At the RPBE//rev-vdW-DF2 level, the Ni(CH2CHCH2)(CH2CHCH)–H bond-breaking step Ni(CH2CHCH2)2* → Ni(CH2CHCH2)(CH2CHCH)* + H* on Ni-terminated δ-Ni2Si(100) (b < a < c) with 5.7 Cl nm⁻² preadsorbed (surface cell area 1.05 nm²) (remark: it binds differently on the clean surface) shows a change in transition-state energy from the clean surface, with both energies relative to the gas of 2.33 eV.
According to optB88-vdW//rev-vdW-DF2, CH3OH(ad) → CH2OH(ad) + H(ad) on EtCp/Rh(211) (EtCp precoverage 1.7 × 10¹⁴ cm⁻²) (surface cell area 1.78 nm²) (remark: the same calculation in rev-vdW-DF2 missed its lab check on clean surfaces' barriers; the clean surface's cell may differ in width) has a change in transition-state energy from the clean surface, with both energies relative to the gas of 0.13 eV.
According to RPBE//rev-vdW-DF2, WOCl4(ads) → WOCl3(ads) + Cl(ads) on tetragonal WSi2(112) (Si termination, Cl precoverage 6.4 nm⁻²) (surface cell area 1.24 nm²) (remark: the layer has a lower arrangement that the search missed; the surface itself rearranges; may include a further rebuilding of the surface; the clean surface was searched harder than the layer; only an estimate, as no saddle converged; it binds differently on the clean surface; the clean surface's value is doubtful) has a change in transition-state energy from the clean surface, with both energies relative to the gas of 2.01 eV.
According to optB88-vdW//rev-vdW-DF2, the reaction Si2H6* → 2 SiH3* on Ni/Si-terminated NiSi(111) precovered with 6.9 Cl per nm² (1.16 nm² cell) (remark: the same calculation in rev-vdW-DF2 missed its lab check on clean surfaces' barriers; the surface itself rearranges; the layer rearranges into a higher form than its reference, and a lower one may exist; only an estimate, as no saddle converged; it binds differently on the clean surface) has a change in transition-state energy from the clean surface, with both energies relative to the gas of 0.72 eV.